r2SCAN predicts that an extra F atom in amorphous Ti42C17N41 (in one cell, at the highest saddle of the easiest endless path, with nearby atoms Ti 1.99, Ti 2.03, Ti 2.50 Å away, without zero-point energy) (remark: not checked against measurements; a cell of the glass isn't fully settled; the settled glass's own saddles weren't calculated, which makes the barrier unsure; for H in metallic glasses such barriers are mostly above the measured ones; a learned potential made the glass) has an activation energy for permeation per atom relative to F2 gas of -1.69 eV.

r2SCAN gives Cl bound to the Ni vacancy in dinickel silicide (Ni2Si) [No. 62] (the lowest of the inequivalent Ni sites, Cl next to 8 Ni, one Si atom moved from its own site to a site of Ni, including the vacancy's formation, Cl taken from HCl with release of H2, removed Ni referred to the pure element) (remark: not checked against measurements) a dissolution energy neglecting zero-point vibrations of 5.88 eV and a ZPE-corrected solution energy of 5.87 eV.

r2SCAN predicts that Br bound to the Si vacancy in nickel monosilicide (NiSi) [No. 62] (Br next to 6 Ni and 2 Si, including the vacancy's formation, Br taken from HBr with release of H2, removed Si referred to the pure element) (remark: not checked against measurements) has a dissolution energy neglecting zero-point vibrations of 3.72 eV and a ZPE-corrected solution energy of 3.73 eV.

HSE06+D3(BJ) + transition-state theory with a kT/h prefactor predicts that an O vacancy in the near-interface region of amorphous SiO2 on a single MoS2 layer (2.5 Å into the amorphous SiO2 from interface 1, total charge 0, reaction: Si-Si + HCl → Si-Cl + H-Si) (remark: one path at one site in one model; not checked against measurements) has a log10 kf (kf in s⁻¹, ZPE-corrected) at 125 °C of 1.8, a log10 kf (kf in s⁻¹, ZPE-corrected) at 400 °C of 6.6, a log10 of the reverse-reaction rate per second with zero-point vibrational energy correction, 125 °C of -23.5 and a log10 of the reverse-reaction rate per second with zero-point vibrational energy correction, 400 °C of -8.4.

HSE06 on r2SCAN+rVV10 geometries predicts that perovskite-type SrHfO3 in which indium replaces 1 of the hafnium atoms and fluorine replaces 1 of the oxygen atoms in 8 formula units (lowest arrangement found, stress-free, space group P1) (remark: not checked against measurements) has a theoretical band-gap energy of 5.60 eV.

HSE06 gives the vacancy–Na complex (VO–NaMg) in rock salt magnesium monoxide (charge 0, spin 1/2, about C4v symmetry, nucleus: Mg with 5 O at 2.02 to 2.10 Å, 3.13 Å from the atom with the most spin, mean of 4 alike) (remark: the isotropic part lacks core polarization) a ²⁵Mg Fermi contact term a_iso of -12.2 MHz and an anisotropic ²⁵Mg hyperfine coupling constant b (A∥ = a + 2b) of -1.42 MHz.

r2SCAN on r2SCAN+rVV10 geometries gives an O atom (in C4H13N2O3Si; bonded to 2 O) of the adsorbed product of the step O-SiH(NMe2)2* + O3 → O-Si(NMe2)2(OOOH)* (earlier: SiH(NMe2)3 binds at O-H and loses NMe2 as HNMe2) on α-cristobalite SiO2(101) with 4.9 single silanols per nm² (coverage 0.61 per nm²) (remark: the product may have lower forms; less sure, as electrons probably drifted into a level that the hole pulls down) a Bader charge of O with the core hole (hole charge included) of 0.02 e and an extra electrons in the adsorbate's Bader volumes with the core hole relative to the ground state (overestimate of charge transfer) of 0.13.

PBEsol ΔSCF on HSE06 geometries gives an O atom (bonded to 3 Hf at 2.03 to 2.28 Å; 2.4 Å from the defect's centre; 2.8 Å into the amorphous HfO2 from the interface) at an O vacancy (charge 0; 2.7 Å into the amorphous HfO2 from the interface) in a stack of HfO2/Si(001) interface (remark: atoms' shifts narrowly missed their lab check; one small model of the interface) an O 1s binding energy shift relative to the average inside the defect-free amorphous HfO2 of -0.48 eV, an O 1s ΔBE (initial-state part, ref. mean BE inside a-HfO2 without the defect) of -0.18 eV and a ΔBE(O 1s), final-state component, w.r.t. avg. BE inside defect-free a-HfO2 of -0.30 eV.

HSE06 ΔSCF on r2SCAN+rVV10 geometries predicts that a surface O atom (bonded to 3 Al, and to Sn of the adsorbate; 0.1 Å below the adsorbate-free surface's top heavy atom; one of 2 alike) beside intact adsorbed SnCl4 on bare α-Al2O3(0001) (coverage 0.73 per nm²) (remark: its lab check passed, but had no case like this; partly dissociated, with a bond stretched by over 18%; at best metastable, as a reacted form is lower) has an O 1s BE (vs. E_vac of the adsorbate-free surface, one-point calibration to experiment) of 536.07 eV and an O 1s binding energy shift relative to the substrate peak of 0.84 eV.

LAK on r2SCAN geometries gives an In atom (bonded to 6 O; to 5 O without the defect; 3.90 Å from the defect) at an O vacancy with one H 2.5 Å away (charge -1; as H on metal; the missing O was bonded to 4 In; the metals nearest to the vacant site are In at 1.9 Å, In at 2.0 Å, In at 2.0 Å, In at 2.4 Å and In at 3.7 Å) in amorphous multicomponent oxide with In, Ga and Zn cations in a mole ratio of 4:1:1 (remark: such values missed their lab check, which had only other elements; a learned potential made the glass; the structure isn't a minimum in HSE06; it may ionize in a larger cell; metals trap two of the electrons, and in HSE06 such forms are almost never as stable as charge +1; includes a lasting rearrangement of the glass) a ¹¹⁵In NQCC (C_Q) of -202 MHz.

PBEsol on rescaled r2SCAN geometries (VASP) gives H interstitial at the (111) coherent twin boundary in gold (Au) [No. 225] (relative to its lowest site in the bulk) (remark: not checked against measurements) a site energy at 1.8 Å from the fault center with 4 Au neighbors of -0.039 eV.

rev-vdW-DF2 predicts that adsorbed CH2CCH → adsorbed CH2CC + adsorbed H on η2-CuAl(001) with Al/Cu termination, lattice axes labelled so that b < c < a has a transition-state C–H bond length for the bond being broken of 1.71 Å, a TS imaginary mode frequency with a frozen slab (absolute value) of 602 cm^-1, a q_ads(TS), net Bader charge of -2.00 e and a ΔE_ZPE‡ for the forward reaction of -0.16 eV.

LC-ωPBE-D3(BJ)/SMD//B3LYP-D4 predicts that the oxidation of the Si–H bond in the silicon cluster model Si(SiH3)2F–H by ClO⁻ in aqueous solution (3 further explicit waters, etchant at 1 mol/L, multistep oxidation) (remark: this method missed its lab check) has a reactant-complex free energy at 25 °C, referenced to the free reactants of 22.9 kJ mol⁻¹, a relative Gibbs energy of the intermediate adduct (25 °C, separated reactants taken as zero) of 1.4 kJ mol⁻¹, a Gibbs energy of TS II relative to the separated reactants, H–O bond formation, Si–H bond cleavage and O–Cl bond cleavage, 25 °C of 77.2 kJ mol⁻¹ and a ΔGPC relative to isolated reactants (T = 25 °C) of -396.1 kJ mol⁻¹.

HISS predicts that a substitutional Ag impurity at the Ga site (AgGa) in zinc blende gallium monoarsenide [No. 216] (net spin 2 μB at charge 0 and 1 μB at charge -1) has a mass-weighted structural difference ΔQ = (Σ mi ΔR_i²)^½ between charge states 0 and -1 of 2.19 amu^½ Å and a maximum atomic displacement between charge states 0 and -1 of 0.07 Å.

r2SCAN+rVV10 predicts that the band of the symmetric Mo-C stretch of CH bonded to two C and Mo (one mode per cell) at the reacting site after the step aniline → NHPh* + H* (aniline dissociates at a bond to H) on bare (110)-oriented Mo (1.1 nm² cell) (remark: such values missed their lab check in r2SCAN+rVV10; the product may have lower forms) has a harmonic frequency of 347 cm^-1 and a harmonic wavenumber with deuterium substituted for hydrogen of 338 cm^-1.

G0W0@ωB97X-D3(BJ)//ωB97X-D3(BJ) gives gaseous GeCl3(OSiMe3) (name: trichloro(trimethylsiloxy)germane) (remark: not checked against measurements) a BE of occupied level 12 (levels counted from the highest, degeneracies grouped) of 22.4 eV, a BE of occupied level 13 (levels counted from the highest, degeneracies grouped) of 23.2 eV, a BE of occupied level 14 (levels counted from the highest, degeneracies grouped) of 25.3 eV, a BE of occupied level 15 (levels counted from the highest, degeneracies grouped) of 26.4 eV and a BE of occupied level 16 (levels counted from the highest, degeneracies grouped) of 30.6 eV.

HSE06 ΔSCF on r2SCAN+rVV10 geometries gives an F atom (bonded to 2 In of the surface; F-surface In 2.21 to 2.30 Å) of reacted NF3 (split into NO (with O from the slab, on O) and 3 × F (on In)) on C-type (bixbyite) In2O3(111) without adsorbates (coverage 0.56 per nm²) (remark: not checked against measurements; other products may be lower) a F 1s core-electron binding energy shift (ΔCEBE) relative to F bound to N in an isolated NF3 molecule of -5.29 eV.

HSE06 predicts that a substitutional K impurity at the Hf site (KHf) in CdI2-type hafnium(IV) sulfide (with the pure elements as reservoirs) (remark: a lower state may be missing; a hybrid suits this metal reservoir poorly; not checked against measurements) has an energy of formation for net charge -3 with the electron chemical potential at the VBM of 9.38 eV.

HSE06 predicts that Ge on Zr's site next to interstitial O in monoclinic ZrO2 [P21/c] (charge +1, spin 1/2, about C1 symmetry, nucleus: O with 1 O at 1.32 Å and 2 Zr at 2.21 to 2.84 Å, part of the defect and with the most spin) (remark: the sign means little, as η is near 1) has an electric quadrupole interaction constant eQV_zz/h of O-17 of -14.4 MHz and an asymmetry parameter η of 0.97.

r2SCAN predicts that an additional N atom in a-Mo2C (in one cell, at the highest saddle of the easiest endless path, with nearby atoms Mo 1.87, Mo 1.98, Mo 2.05 Å away, without zero-point energy) (remark: not checked against measurements; a saddle's energy may be too low, if the glass itself settled; for H in metallic glasses such barriers are mostly above the measured ones; a learned potential made the glass) has an activation energy for permeation per atom relative to N2 gas of 1.39 eV.

r2SCAN+rVV10 gives the band of the antisymmetric C-H stretch of CH3 bonded to C (6 modes per cell) at the reacting site after the step N-H* + Hf(NEtMe)4 → N-Hf(NEtMe)3* + HNEtMe on Si(100)-(2×1) with coadsorbed NH2 and H (one pair per dimer, all NH2 along one edge of the dimer row) (1.2 nm² cell) (remark: the product may have lower forms) an intensity-weighted band centre (harmonic) of 3086 cm^-1, a 0→1 transition wavenumber (Morse oscillator estimate) of 2957 cm^-1 and a harmonic wavenumber with deuterium substituted for hydrogen of 2285 cm^-1.

HSE06 on r2SCAN geometries gives the metal atom (of those within 4 Å) whose 1s level changes most at interstitial H (charge +1) in amorphous multicomponent oxide with In, Ga and Zn cations in a mole ratio of 4:2:3 (remark: such values missed their lab check, which had only other elements; a learned potential made the glass; some sites aren't minima in HSE06; some sites include a lasting rearrangement of the glass) a ¹¹⁵In C_Q magnitude (mean of 10 In sites) of 207 MHz, a lowest absolute value of C_Q(¹¹⁵In) across 10 sites occupied by indium of 42 MHz, a ¹¹⁵In nuclear quadrupole coupling constant C_Q (absolute value, maximum over 10 indium sites) of 366 MHz, a variability (1 SD) in the magnitude of the ¹¹⁵In QCC (C_Q) across 10 In-occupied sites of 89 MHz and a ¹¹⁵In NMR quadrupolar coupling magnitude abs(C_Q), averaged over the 6 sites with 5 In–O bonds each of 211 MHz.

rev-vdW-DF2 gives the reaction 3 HfCl4(g) + 4 NH3(g) → Hf3N4(s) + 12 HCl(g) (remark: this method missed its lab check, putting depositions too far uphill) a ΔE_rxn (electronic) of 8.04 eV, a ΔrG at 200 °C, pi = 1 bar for every gas of 4.40 eV, a ΔrG at 300 °C, pi = 1 bar for every gas of 3.89 eV and a ΔrG at 400 °C, pi = 1 bar for every gas of 3.36 eV.

ωB97M-V//ωB97X-D3(BJ) predicts that the gas-phase oxygen transfer Ru(CH3)Cp(CO) + N2O → RuO(CH3)Cp(CO) + N2 (remark: this method missed its lab check on transition metals' reaction enthalpies) has a heat of reaction ΔH at 298 K of -151.0 kJ mol⁻¹, a reaction Gibbs energy ΔrG at 100 °C and 1 bar of -152.5 kJ mol⁻¹, a reaction Gibbs energy ΔrG at 200 °C and 1 bar of -153.2 kJ mol⁻¹, a reaction Gibbs energy ΔrG at 300 °C and 1 bar of -154.0 kJ mol⁻¹ and a reaction Gibbs energy ΔrG at 400 °C and 1 bar of -154.8 kJ mol⁻¹.

optB88-vdW on rev-vdW-DF2 geometries gives an ordered monolayer of the phosphonic acid C12H27O3P (R-PO(OH)2 → RPO3* + H2, R = dodecyl) on Pt(111) (clean surface) (4.28 molecules per nm², 2 per cell) (remark: not checked against measurements) a per-molecule reaction energy ΔEr (from the uncoated surface and gaseous reactant, ΔEr < 0 favorable) of -1.24 eV.

PBEsol on r2SCAN geometries gives interstitial Mg in amorphous La2Si2O7 (mean over cells' lowest sites) (remark: not checked against measurements; a learned potential made the glass; charge or spin leaves the guest in some cells; a charge between them is left out, as it didn't stay on the guest) a trap level Et − Ev (2+/0) of 3.52 eV.

DD-r2SCAN gives a substitutional Ni impurity at the Zn site (NiZn) in zinc blende ZnS (in its lowest form at each charge) (remark: not checked against measurements) a lowest of the three principal elastic dipole components, charge -1, Fermi level pinned to the VBM (positive = lattice dilation) of -3.5 eV, an intermediate principal value of the elastic dipole tensor (positive = expansive) for charge state -1, Fermi level at the VBM of -1.7 eV and an elastic dipole tensor, max. principal value (q = -1, EF at VBM, > 0 for expansion) of -1.7 eV.

PBE0-D3(BJ) on r2SCAN+rVV10 geometries predicts that one H2 molecule in GeSe glass (remark: not checked against measurements; a learned potential made the glass; in some cells the top is approximate, as no saddle converged, or a lower path may be missing) has a median permeation barrier over 5 cells (highest point on the lowest-barrier path through the glass, relative to the free gas) of 0.65 eV and an energy barrier for diffusion along the easiest path through the glass (highest point minus lowest-energy site, median of 5 supercells) of 0.69 eV.

r2SCAN predicts that chlorine at the Mo(110)//bcc Ta(110) coincidence interphase boundary (substituting for Mo 0.8 Å from the interface plane, one solute atom per 0.63 nm², matched at 9:8 surface cells, rotated by 19.5°, Ta strained by 1.1% and 1.1%) (remark: not checked against measurements; an idealized interface, with no sites tried inside the Ta; an atom of the conductor has entered the other material) has a ΔE_seg (bulk Mo substitutional reference, negative = exothermic segregation) of -0.34 eV.

r2SCAN ΔSCF on r2SCAN+rVV10 geometries predicts that an N atom (bonded to 2 C and Hf, and to Hf of the surface) of intact adsorbed HfCp(NMe2)3 on hydroxylated monoclinic HfO2(-111), with 2.3 terminal OH and 2.3 bridging OH per nm² (coverage 0.76 per nm²) (remark: not checked against measurements) has a nitrogen 1s core-electron binding-energy shift relative to N bonded to 2 C and Hf in gaseous HfCp(NMe2)3, averaged over 3 such atoms of 0.67 eV, a ΔBE_initial(N 1s) vs. N bonded to 2 C and Hf in gas-phase HfCp(NMe2)3, 3-atom mean of 1.69 eV and a ΔEFS(N 1s) relative to N bonded to 2 C and Hf in gaseous HfCp(NMe2)3, mean over 3 such atoms of -1.02 eV.

r2SCAN with half a core hole predicts that an O atom (of a hydroxyl; neighbours In at 2.20 Å (which has 6 O), In at 2.21 Å (5 O); H at 1.002 Å; 1.0 Å from the defect) at interstitial H (charge +1; as a hydroxyl; nearest metals In at 2.4 Å, In at 2.6 Å, Ga at 3.0 Å, In at 3.1 Å and In at 3.3 Å) in amorphous multicomponent oxide with In, Ga and Zn cations in a mole ratio of 3:2:1 (remark: such values missed their lab check; a learned potential made the glass) has a shift in the O K-edge absorption threshold with respect to the same atom without the defect of 1.42 eV and an O K-edge XAS centroid shift vs. the same atom in the defect-free structure of 1.94 eV.

HSE06-D3(BJ) on r2SCAN+rVV10 geometries predicts that a Janus WSSe homobilayer with atomic sequence S-W-Se-Se-W-S and stacking sequence AbA BcB from bottom to top (under a vertical pressure of 1 GPa, sites lettered from the bottom, anions in capitals) (remark: not checked against measurements) has an electrostatic potential of the top vacuum region relative to the bottom one of -45.0 mV.